Simulation summary

According to HSE06, a defect pair of nitrogen on the oxygen site and nitrogen on the oxygen site in alpha-alumina (charge +2, spin 1, about C1 symmetry, nucleus: Al with 5 O at 1.85 to 1.97 Å and 1 N at 2.01 Å, 2.79 Å from the atom with the most spin) has a quadrupole coupling eQVzz/h of ²⁷Al of 3.56 MHz, a field-gradient asymmetry η of 0.30, a net spin on the atom (in its Voronoi cell) of 0.035 electrons, a net s spin on the atom (in its PAW sphere) of 0.006 electrons, a net p spin on the atom (in its PAW sphere) of 0.013 electrons and a net d spin on the atom (in its PAW sphere) of 0.008 electrons.